Calculated properties

r2SCAN+rVV10 run on C₅H₆N₂O₄ (P-1, No. 2) finished: electron occupation of the 2p subshell per carbon atom = 2.5, DOS-weighted average of E − E_VBM over occupied C 2p states = -5.20 eV, electron occupation of the 1s subshell per hydrogen atom = 0.6, DOS-weighted average of E − E_VBM over occupied H 1s states = -7.27 eV, electron occupation of the 2p subshell per oxygen atom = 4.7, DOS-weighted average of E − E_VBM over occupied O 2p states = -3.40 eV
r2SCAN+rVV10 run on ordered GeSe₀.₅S₀.₅ (P2₁/m, No. 11) finished: electron occupation of the 4s subshell per germanium atom = 1.8, DOS-weighted average of E − E_VBM over occupied Ge 4s states = -6.88 eV, electron occupation of the 4p subshell per germanium atom = 2.0, electron occupation of the 4p subshell per selenium atom = 4.3, DOS-weighted average of E − E_VBM over occupied Se 4p states = -3.18 eV, electron occupation of the 3p subshell per sulfur atom = 4.4
r²SCAN run on Ba2 Cd1 H6 O6 (P2₁/c, No. 14) finished: electron occupation of the 1s subshell per hydrogen atom = 0.3, DOS-weighted average of E − E_VBM over occupied H 1s states = -4.96 eV
r2SCAN+rVV10 run on K8BeZr6Cl20 (Fm-3m) finished: electron occupation of the 3p subshell per potassium atom = 6.0, DOS-weighted average of E − E_VBM over occupied K 3p states = -14.11 eV, electron occupation of the 4d subshell per zirconium atom = 2.8, DOS-weighted average of E − E_VBM over occupied Zr 4d states = -2.50 eV, electron occupation of the 3p subshell per chlorine atom = 5.5, DOS-weighted average of E − E_VBM over occupied Cl 3p states = -4.40 eV
r²SCAN run on BaAg₄Zn₂ intermetallic (I4/mmm, No. 139) finished: electron occupation of the 5p subshell per barium atom = 6.0, centroid of the occupied Ba 5p PDOS (E_F = 0) = -13.73 eV, electron occupation of the 4d subshell per silver atom = 9.9, centroid of the occupied Ag 4d PDOS (E_F = 0) = -5.04 eV, electron occupation of the 3d subshell per zinc atom = 10, centroid of the occupied Zn 3d PDOS (E_F = 0) = -7.42 eV
r²SCAN run on rubidium tetracyanoplatinate (Rb₂Pt(CN)₄) (Imma, No. 74) finished: electron occupation of the 2p subshell per nitrogen atom = 3.6, DOS-weighted average of E − E_VBM over occupied N 2p states = -2.85 eV
r2SCAN+U run on potassium lithium plutonium oxide K₂Li₂PuO₄ (C2/m, No. 12) finished: electron occupation of the 2p subshell per oxygen atom = 5.0, DOS-weighted average of E − E_VBM over occupied O 2p states = -2.41 eV
r2SCAN+U run on O8 Rb1 S2 V1 (P-3, No. 147) finished: electron occupation of the 4p subshell per rubidium atom = 6.0, DOS-weighted average of E − E_VBM over occupied Rb 4p states = -9.27 eV, electron occupation of the 3d subshell per vanadium atom = 3.1, DOS-weighted average of E − E_VBM over occupied V 3d states = -2.21 eV, electron occupation of the 3p subshell per sulfur atom = 1.2, DOS-weighted average of E − E_VBM over occupied S 3p states = -7.49 eV
r²SCAN run on silicon pyrophosphate (SiP₂O₇) (P-1, No. 2) finished: electron occupation of the 3p subshell per silicon atom = 1.0, DOS-weighted average of E − E_VBM over occupied Si 3p states = -7.08 eV, electron occupation of the 3p subshell per phosphorus atom = 1.1, DOS-weighted average of E − E_VBM over occupied P 3p states = -6.04 eV, electron occupation of the 2p subshell per oxygen atom = 5.1, DOS-weighted average of E − E_VBM over occupied O 2p states = -3.36 eV
r2SCAN+rVV10 run on C12H20Cl2PtS2 (P21/c) finished: electron occupation of the 5d subshell per platinum atom = 8.7, DOS-weighted average of E − E_VBM over occupied Pt 5d states = -1.84 eV, electron occupation of the 2p subshell per carbon atom = 3.2, electron occupation of the 1s subshell per hydrogen atom = 0.7, DOS-weighted average of E − E_VBM over occupied H 1s states = -5.26 eV, electron occupation of the 3p subshell per sulfur atom = 3.9
r²SCAN run on Y₄RuCu₂In intermetallic (R-3m, No. 166) finished: electron occupation of the 5s subshell per indium atom = 1.2, centroid of the occupied In 5s PDOS (E_F = 0) = -5.83 eV, electron occupation of the 5p subshell per indium atom = 2.6, centroid of the occupied In 5p PDOS (E_F = 0) = -1.89 eV
r2SCAN+rVV10 run on K2PbSnBr6 (R3) finished: electron occupation of the 3p subshell per potassium atom = 6.0, DOS-weighted average of E − E_VBM over occupied K 3p states = -13.29 eV, electron occupation of the 6s subshell per lead atom = 2.0, DOS-weighted average of E − E_VBM over occupied Pb 6s states = -7.37 eV, electron occupation of the 6p subshell per lead atom = 1.4, electron occupation of the 5s subshell per tin atom = 1.9
r²SCAN run on BaSrGa2 (P4/mmm) finished: electron occupation of the 5p subshell per barium atom = 5.9, centroid of the occupied Ba 5p PDOS (E_F = 0) = -14.07 eV, electron occupation of the 4s subshell per gallium atom = 1.7, centroid of the occupied Ga 4s PDOS (E_F = 0) = -5.62 eV, electron occupation of the 4p subshell per gallium atom = 2.6, centroid of the occupied Ga 4p PDOS (E_F = 0) = -1.07 eV
r2SCAN+rVV10 run on C₁₂H₁₁N₂O₈V (P2₁/m, No. 11) finished: electron occupation of the 2p subshell per carbon atom = 2.6, DOS-weighted average of E − E_VBM over occupied C 2p states = -5.33 eV, electron occupation of the 2p subshell per oxygen atom = 4.7, DOS-weighted average of E − E_VBM over occupied O 2p states = -3.35 eV
r2SCAN+rVV10 run on Ba2PrInSe5 (Cmc21) finished: electron occupation of the 4p subshell per selenium atom = 4.9, DOS-weighted average of E − E_VBM over occupied Se 4p states = -1.50 eV
r2SCAN+rVV10 run on C₃H₁₀CdCl₂O₂S (Pna2₁, No. 33) finished: electron occupation of the 4d subshell per cadmium atom = 10, DOS-weighted average of E − E_VBM over occupied Cd 4d states = -6.37 eV, electron occupation of the 1s subshell per hydrogen atom = 0.6, DOS-weighted average of E − E_VBM over occupied H 1s states = -5.08 eV, electron occupation of the 2p subshell per carbon atom = 3.2, DOS-weighted average of E − E_VBM over occupied C 2p states = -4.60 eV